Formula	Symmetry	Case	Theory	Remark	Result
YPtP2	I-4m2	-	DFT-HSE06	-	V/N 18.4 A^3/atom
Cu3Sn4	C2/m	-	DFT-HSE06	without LO-TO splitting	highest Γ-point phonon frequency 182 1/cm
Li2MgGeSe2S2	C2	-	DFT-r2SCAN	-	highest Gamma-point phonon wavenumber of the calculated cell 385.2 1/cm; formation energy referenced to the I-4 phases of Li2MgGeS4 and Li2MgGeSe4 4.949 meV per atom
Ta4MoW	Cmmm	-	DFT-PBEsol	-	V/N 16.8 A^3/atom
SnSiGe3O9	C2	-	DFT-r2SCAN	-	E_f -1.91 eV per atom
Cs2KRbCa4Sb4	I4mm	-1% uniaxial strain along [100]	DFT-PBEsol	without LO-TO splitting	highest Γ-point phonon frequency 225 1/cm
RhCu3	P-6m2	-	HISS+SOC	-	computed energy band gap 0.00 eV
Ag2ZnSnTe4	I-4	-	DFT-r2SCAN	-	V/N 32.2 A^3/atom
YPd5Sn	P4/mmm	-	OFR2	-	density of states within about 0.2 eV of the Fermi energy 0.183 states/eV per atom
GaAlNP	P3m1	-	DFT-PBEsol	-	wavenumber of the lowest-lying optical phonon at the Brillouin zone centre (negative if imaginary) 65.85 1/cm
Al2PAs	P3m1	at 0.5 GPa	DFT-HSE06	-	computed energy band gap 2.43 eV
TaNb2Mo3	Amm2	-	PET-MAD-S 1.6 (machine-learned potential)	-	wavenumber of the lowest-lying optical phonon at the Brillouin zone centre (negative if imaginary) 103.7 1/cm
SnGe	P3m1	-	BLYP	-	V/N 33.0 A^3/atom
HgZn2CdSSe3	Cm	+0.75% biaxial strain in the (001) plane	PET-OMat-S (machine-learned potential)	-	V/N 26.0 A^3/atom
SrAu4ZnIn	I-4m2	-	GAM	-	density of states within about 0.2 eV of the Fermi energy 0.388 states/eV per atom
MgZn2O3	P3m1	+1.5% biaxial strain in the (0001) plane	PET-OMat-S+D3(BJ) (machine-learned potential)	-	strain-induced change in total energy 4.031 meV per atom; average in-plane stress (tensile positive) 3.539 GPa
Ag2AlBSe4	I-4	-	DFT (LDA)	-	computed energy band gap 1.28 eV
In2C3N6	C2/m	+3% uniaxial strain along [100]	DFT-r2SCAN	without LO-TO splitting	highest Γ-point phonon frequency 2115 1/cm
GeSn3O8	Pmmm	-	DFT-r2SCAN	-	incompressibility 215 GPa
In2N	R-3m	-	DFT-PBEsol	without LO-TO splitting	highest Γ-point phonon frequency 285 1/cm
NbWC	P4/nmm	-	DFT-PBEsol	-	c33 547.9 GPa; c44 133.9 GPa; direction-averaged Drude plasma frequency 6.376 eV; unscreened plasma energy in the basal plane 6.340 eV; c-axis Drude plasma frequency 6.448 eV; orientation-averaged ρλ product 8.332 10⁻¹⁶ Ω m²
ilmenite NaNbO3	-	+1% biaxial strain in the (0001) plane	DFT-PBEsol	without LO-TO splitting	highest Γ-point phonon frequency 769 1/cm
MgVGe	P4/nmm	-	DFT-PBEsol	-	incompressibility 97 GPa
Sr2ZnCuAs2	P-6m2	-	SCAN	-	V/N 23.0 A^3/atom